DFT results

Formula & Symmetry & Theory & Result \\
\hline
MgCu3Al2 & P4/mmm & DFT-r2SCAN & average Bader charge of Mg 1.57 e; average Bader charge of Cu -1.51 e; average Bader charge of Al 1.47 e \\
YMg$_2$Sb$_2$ & P$\bar{3}$m1, no. 164 & r2SCAN+rVV10 & EFG V$_{zz}$ (Y) -0.43 ×10²¹ V/m²; (V$_{xx}$ − V$_{yy}$)/V$_{zz}$ at the Y site 0.00; EFG V$_{zz}$ (Mg) -0.09 ×10²¹ V/m²; (V$_{xx}$ − V$_{yy}$)/V$_{zz}$ at the Mg site 0.00; Mg quadrupolar coupling magnitude 0.412 MHz; highest Mg NQR frequency 0.124 MHz \\
RaOs2F12 & P-1 & DFT-HSE06 & computed min. direct gap 3.70 eV \\
C$_{16}$H$_{15}$N$_3$O$_3$S & P$\bar{1}$, no. 2 & r2SCAN+rVV10 & m* of holes at 20° from the c-axis 1.1 m0; hole mass along an axis tilted 25° from [1$\bar{1}$0] 4.0 m0; effective hole mass along a direction tilted 9° from the normal to the b–c plane 19 m0 \\
La$_2$Pd$_3$AlGe$_4$ & P$\bar{4}$m2, no. 115 & DFT-r2SCAN & Al quadrupolar coupling magnitude 4.74 MHz; highest Al NQR frequency 1.42 MHz \\
ZrFe$_4$Pd & F$\bar{4}$3m, no. 216 & DFT-r2SCAN & magnetisation μ$_{0M}$ 1.35 T; spin polarization at the Fermi level -73 % \\
Ca2PtZn4Ge3 & P-4m2 & DFT-r2SCAN & ρ 6.76 g cm⁻³ \\
Sc$_6$Ru$_5$Au & Immm, no. 71 & DFT-r2SCAN & cell volume per atom 16.7 Å^3/atom \\
Ca3Hg2 & P4/mbm & DFT-r2SCAN & imaginary dielectric function ε$_2$ (interband only) at 0.5 eV 72; imaginary dielectric function ε$_2$ (interband only) at 0.75 eV 38; imaginary dielectric function ε$_2$ (interband only) at 1 eV 26; imaginary dielectric function ε$_2$ (interband only) at 1.25 eV 22; imaginary dielectric function ε$_2$ (interband only) at 1.5 eV 18; imaginary dielectric function ε$_2$ (interband only) at 2 eV 7.6 \\
Ti$_3$Ni$_4$Bi$_2$Sb$_2$ & I$\bar{4}$2m, no. 121 & DFT-r2SCAN & ratio of bulk modulus to shear modulus 1.89; longitudinal sound velocity 4.90 km/s; transverse wave speed c$_T$ 2.73 km/s; average sound speed v$_{avg}$ 3.04 km/s; Debye temperature θ$_D$ 339 K; amorphous limit of the lattice thermal conductivity 0.81 W/(m K) \\
BaMgSbF$_7$ & P2$_1$/c, no. 14 & DFT-r2SCAN & hole effective mass along b 6.0 m0; m* of holes at 6° from the c-axis 10 m0; effective hole mass along a direction tilted 6° from the normal to the b–c plane 42 m0 \\
La$_2$Cu$_3$AuAs$_4$ & P$\bar{4}$m2, no. 115 & DFT-r2SCAN & ρ 8.32 g cm⁻³ \\
La$_8$CoIr$_3$ & R$\bar{3}$m, no. 166 & r2SCAN+rVV10 & bare plasma frequency ω$_{pl}$ 3.23 eV; rms electron group velocity at E$_F$ 3.59 ×10⁵ m/s; ρ·λ 18.7 ×10⁻¹⁶ Ω m²; min. plasma freq. 2.91 eV; max. plasma freq. 3.38 eV; ρ × λ (best axis) 17.2 ×10⁻¹⁶ Ω m² \\
C$_{20}$H$_{20}$N$_6$NiO$_{10}$ & P$\bar{1}$, no. 2 & r2SCAN+rVV10 & modulus of rigidity (G) 6.1 GPa; elastic modulus (E) 16.7 GPa; Poisson's ratio ν 0.37; ρ 1.79 g cm⁻³; B 18.0 GPa; universal anisotropy factor A$_U$ 10 \\
Ba2PdAu3 & Pmm2 & DFT-r2SCAN & average QTAIM atomic volume of Ba 26.4 Å3; average QTAIM atomic volume of Pd 26.1 Å3; average QTAIM atomic volume of Au 29.5 Å3 \\
CaSnB & P$\bar{6}$m2, no. 187 & DFT-r2SCAN & volume-normalized absorption cross section of a small nanosphere in water (400–700 nm) 10 μm²/μm³; volume-normalized absorption cross section of a small nanosphere in water (700–1350 nm) 12 μm²/μm³ \\
Ra$_2$H$_2$Te & I4/mmm, no. 139 & r2SCAN+rVV10 & nearest-neighbour Ra–H distance 2.74 angstrom; nearest-neighbour Ra–Te distance 3.76 angstrom \\
Mg$_5$Pt$_4$Sn & P4/mmm, no. 123 & DFT-r2SCAN & bulk modulus K 99 GPa \\
C14H20MnN2O10 & P-1 & r2SCAN+rVV10 & EFG V$_{zz}$ (N) -4.52 ×10²¹ V/m²; (V$_{xx}$ − V$_{yy}$)/V$_{zz}$ at the N site 0.08; N quadrupolar coupling magnitude 2.23 MHz; highest N NQR frequency 1.72 MHz; EFG V$_{zz}$ (Mn) -1.37 ×10²¹ V/m²; (V$_{xx}$ − V$_{yy}$)/V$_{zz}$ at the Mn site 0.85 \\
Y3Zn3Al & C2/m & DFT-r2SCAN & density of states at the Fermi energy 0.84 per eV per atom \\
ScAlF$_6$ & Fm$\bar{3}$m, no. 225 & r2SCAN+SOC & spin-splitting strength α in the conduction band 0.00 eV Å \\
Cr$_3$Fe$_3$SiAs$_2$ & P$\bar{6}$2m, no. 189 & DFT-r2SCAN & average Bader charge of Cr 0.86 e; average Bader charge of Fe 0.07 e; average Bader charge of Si -0.55 e; average Bader charge of As -1.11 e \\
rhombohedral KZn2(BO3)Cl2 & R32, #155 & DFT-r2SCAN & bulk modulus K 34 GPa \\
YCo$_6$Ga$_6$ & Immm, no. 71 & DFT-r2SCAN & nearest-neighbour Co–Co distance 2.47 angstrom; nearest-neighbour Co–Ga distance 2.49 angstrom; nearest-neighbour Y–Ga distance 2.91 angstrom \\